According to HSE06 (relaxed in HSE06), self-trapped holes (a peroxide at charge +2) in amorphous In-Ga-Zn oxide (In:Ga:Zn = 10:1:1) (on atoms within a few Å of an O site at the top of the valence band, originally bonded to Ga at 1.89 Å, In at 2.10 Å, In at 2.25 Å, In at 2.38 Å) (remark: a learned potential made the glass; not checked against measurements, and a related check on crystals missed; one site in one model) has a (+/0) level's depth below the conduction band minimum of 1.58 eV and a (+/0) level relative to the valence band maximum of 0.62 eV. According to HSE06 (relaxed in HSE06), an interstitial O2 molecule in amorphous In-Ga-Zn oxide (In:Ga:Zn = 2:1:1) (at a site beside a void where it rests at charge 0 as a triplet O2 molecule, with O bonded to In at 2.61 Å, and O bonded to Zn at 2.30 Å) (remark: a learned potential made the glass; not checked against measurements, and a related check on crystals missed; one site in one model; includes a lasting rearrangement of the glass) has a (0/2-) level's depth below the conduction band minimum of 0.87 eV, a (0/-) level's depth below the conduction band minimum of 1.04 eV and a (-/2-) level's depth below the conduction band minimum of 0.69 eV. At the HSE06 hybrid DFT level, O_i in amorphous Ga2O3 (site where the 0 charge state forms a peroxide anion, each O coordinated to two Ga, at 1.95 and 1.97 Å for one O and 1.91 and 2.03 Å for the other) (remark: a learned potential made the glass; not checked against measurements, and a related check on crystals missed; a single hole may be bound too weakly; one site in one model) shows a (0/-) level's depth below the conduction band minimum of 1.34 eV, a (-/2-) level's depth below the conduction band minimum of 1.87 eV, a (0/-) level relative to the valence band maximum of 2.24 eV and a (-/2-) level relative to the valence band maximum of 1.71 eV. At the DD-PBE0 level, the F_O defect in a-In-Ga-Zn-O with a cation ratio of In:Ga:Zn = 1:1:2 (O site whose first coordination shell was Zn, Zn, In and Ga at 1.94, 2.00, 2.12 and 2.14 Å, respectively) (remark: a learned potential made the glass; not checked against measurements; one site in one model; includes a lasting rearrangement of the glass) shows a (+/-) level's depth below the conduction band minimum of -0.17 eV. At the r2SCAN meta-GGA level, one Cl atom replacing one O atom in a-InGaZnO4 at a reduced density of 4.75 g/cm³ (O site, original bond lengths 2.06 Å (Zn), 2.07 Å (In), 2.09 Å (In)) (remark: a learned potential made the glass; not checked against measurements; one site in one model; the ion has left its site, so it's more like an interstitial near a neutral vacancy) shows a (+/-) level's depth below the conduction band minimum of -0.19 eV. At the dielectric-dependent range-separated hybrid r2SCAN level, Ti_B in free-standing monolayer h-BN (remark: the conduction band edge is a weakly bound state; such values missed their lab check) shows a (+/0) level's depth below the conduction band minimum of 5.11 eV and a (0/-) level's depth below the conduction band minimum of 1.50 eV. According to DD-PBE0, amorphous indium gallium oxide (In:Ga = 1:5 in atomic ratio) with interstitial oxygen (peroxide dumbbell when relaxed at charge 0, O–Ga 1.95/1.98 Å at one end, O–Ga 1.92 Å and O–In 2.58 Å at the other) (remark: a learned potential made the glass; not checked against measurements, and a related check on crystals missed; one site in one model) has a (0/2-) level's depth below the conduction band minimum of 2.06 eV and a (0/2-) level relative to the valence band maximum of 2.26 eV. According to HSE06 hybrid DFT, N_O in a-In2O3 (4-fold O site, pre-defect In–O distances 2.15/2.17/2.20/2.33 Å) (remark: a learned potential made the glass; not checked against measurements, and a related check on crystals missed; a single hole may be bound too weakly; one site in one model) has a (+/0) level's depth below the conduction band minimum of 0.61 eV, a (0/-) level's depth below the conduction band minimum of 0.50 eV, a (+/0) level relative to the valence band maximum of 1.31 eV and a (0/-) level relative to the valence band maximum of 1.42 eV. According to HSE06 (relaxed in HSE06), the F_O defect in a-In-Ga-Zn-O with a cation ratio of In:Ga:Zn = 1:4:1 (at an O site with original Ga–O bond lengths of 1.83, 1.87 and 1.97 Å) (remark: a learned potential made the glass; not checked against measurements; one site in one model; the ion has left its site, so it's more like an interstitial near a neutral vacancy) has a (+/-) level's depth below the conduction band minimum of -0.37 eV. At the HSE06 (relaxed in HSE06) level, interstitial O in amorphous In-Ga-Zn-O with an In:Ga:Zn atomic ratio of 3:2:1 (site with a peroxide local minimum at q = 0, O–cation distances 2.10 Å (In) and 2.12 Å (In) at one end, 2.18 Å (Zn) and 2.21 Å (In) at the other) (remark: a learned potential made the glass; not checked against measurements, and a related check on crystals missed; one site in one model; a lower form of another sort isn't counted) shows a (0/-) level's depth below the conduction band minimum of 0.42 eV, a (-/2-) level's depth below the conduction band minimum of 1.29 eV, a (0/-) level relative to the valence band maximum of 1.87 eV and a (-/2-) level relative to the valence band maximum of 1.00 eV. According to HSE06 hybrid DFT, amorphous gallium zinc oxide (Ga:Zn = 2:1 in atomic ratio) with interstitial oxygen (at a site where it rests at charge 0 as a peroxide ion, with O bonded to Ga at 1.89 Å, Zn at 2.10 Å, and O bonded to Ga at 1.95 Å, Zn at 2.16 Å, Zn at 2.22 Å) (remark: a learned potential made the glass; not checked against measurements, and a related check on crystals missed; a single hole may be bound too weakly; one site in one model; includes a lasting rearrangement of the glass) has a (0/-) level's depth below the conduction band minimum of 1.22 eV, a (-/2-) level's depth below the conduction band minimum of 2.20 eV, a (0/-) level relative to the valence band maximum of 2.08 eV and a (-/2-) level relative to the valence band maximum of 1.11 eV. At the HISS level, the F_O defect in a-In-Ga-Zn-O with a cation ratio of In:Ga:Zn = 4:2:3 (where the host O had one 2.08 Å bond to Zn and three bonds to In of 2.11, 2.18 and 2.21 Å) (remark: a learned potential made the glass; not checked against measurements; one site in one model) shows a (+/-) level's depth below the conduction band minimum of -0.73 eV. According to DD-PBE0, (O2)_i in amorphous In–Ga–Zn–O (In:Ga:Zn = 2:1:2) (adjacent to a void, where the charge 0 state is a triplet O2 molecule with no metal bound to either O) (remark: a learned potential made the glass; not checked against measurements, and a related check on crystals missed; one site in one model) has a (0/2-) level's depth below the conduction band minimum of 0.40 eV, a (0/-) level's depth below the conduction band minimum of 0.63 eV and a (-/2-) level's depth below the conduction band minimum of 0.16 eV. At the HISS level, the F-for-O substitution in amorphous In-Zn oxide with 1 In to every 1 Zn (O site, original bond lengths 1.96 Å (Zn), 2.02 Å (In), 2.14 Å (In)) (remark: a learned potential made the glass; not checked against measurements; one site in one model) shows a (+/-) level's depth below the conduction band minimum of -0.73 eV. At the HSE06 (relaxed in HSE06) level, amorphous indium zinc oxide (In:Zn = 5:1 in atomic ratio) with interstitial oxygen (where at net charge 0 the defect is a peroxide dumbbell, its two O ends bound to In at 2.19/2.20/2.64 Å and 2.13/2.29 Å respectively) (remark: a learned potential made the glass; not checked against measurements, and a related check on crystals missed; one site in one model; includes a lasting rearrangement of the glass) shows a (0/-) level's depth below the conduction band minimum of -0.04 eV, a (0/2-) level relative to the valence band maximum of 1.72 eV and a (0/-) level relative to the valence band maximum of 2.04 eV. At the HSE06 hybrid DFT level, amorphous indium gallium oxide (In:Ga = 1:1 in atomic ratio) with interstitial oxygen (at a site where it rests at charge 0 as a peroxide ion, with O bonded to Ga at 1.89 Å, In at 2.21 Å, and O bonded to In at 2.15 Å, Ga at 2.27 Å, In at 2.37 Å) (remark: a learned potential made the glass; not checked against measurements, and a related check on crystals missed; the RPA puts such levels lower in energy; one site in one model) shows a (0/2-) level's depth below the conduction band minimum of 0.94 eV.